Formula & Space group & Case & Theory & Result \\
\hline
wurtzite ZnO & P6$_3$mc & indium atom occupying a zinc lattice site (In$_{\mathrm{Zn}}$), charge state +1 & HSE06 hybrid DFT & d(In–O) for the 3 closest O atoms 2.05 angstrom; In–O bond-stretching force constant (3 nearest O neighbours) 11.3 eV/Å²; separation between indium and its 4th closest neighboring oxygen atom 2.07 angstrom; bond-stretching force constant k between In and its 4th closest O atom 10.1 eV/Å² \\
wurtzite BeO & P6$_3$mc & indium atom occupying a beryllium lattice site (In$_{\mathrm{Be}}$), charge state -1 & r2SCAN meta-GGA & d(In–O) for the 3 closest O atoms 2.14 angstrom; In–O bond-stretching force constant (3 nearest O neighbours) 9.6 eV/Å²; separation between indium and its 4th closest neighboring oxygen atom 2.33 angstrom; bond-stretching force constant k between In and its 4th closest O atom 4.9 eV/Å² \\
B1 MgO & - & indium atom occupying a magnesium lattice site (In$_{\mathrm{Mg}}$), charge state +1 & HSE06 hybrid DFT & d(In–O) for the 6 closest O atoms 2.14 angstrom; In–O bond-stretching force constant (6 nearest O neighbours) 6.5 eV/Å² \\